Computed values

HSE06 momentum matrix elements and transition energies predicts that Al12Ga24N36 containing mercury as an impurity has a radiative electron trapping coefficient of 0.600 10⁻¹³ cm³/s.
HSE06 momentum matrix elements and transition energies gives Al6Ga30N36 containing mercury as an impurity a radiative electron trapping coefficient of 0.591 10⁻¹³ cm³/s.
HSE06 momentum matrix elements and transition energies gives C in Al5Ga31N36 a radiative electron trapping coefficient of 0.556 10⁻¹³ cm³/s.
HSE06 momentum matrix elements and transition energies gives the (Zn, P) pair in the Ga30In6N36 host a radiative electron trapping coefficient of 0.747 10⁻¹³ cm³/s.
HSE06 momentum matrix elements and transition energies gives Al26Ga10N36 containing strontium as an impurity a radiative electron trapping coefficient of 0.124 10⁻¹³ cm³/s.
HSE06 momentum matrix elements and transition energies gives Al4Ga26In6N36 containing strontium as an impurity a radiative electron trapping coefficient of 0.0868 10⁻¹³ cm³/s.
HSE06 momentum matrix elements and transition energies gives GaN containing calcium as an impurity a radiative electron trapping coefficient of 0.368 10⁻¹³ cm³/s.
HSE06 momentum matrix elements and transition energies gives the (Ba, O) pair in the GaN host a radiative electron trapping coefficient of 1.74 10⁻¹³ cm³/s.
HSE06 momentum matrix elements and transition energies predicts that Al16Ga14In6N36 containing mercury as an impurity has a radiative electron trapping coefficient of 0.383 10⁻¹³ cm³/s.
HSE06 momentum matrix elements and transition energies predicts that C in Al7Ga29N36 has a radiative electron trapping coefficient of 0.553 10⁻¹³ cm³/s.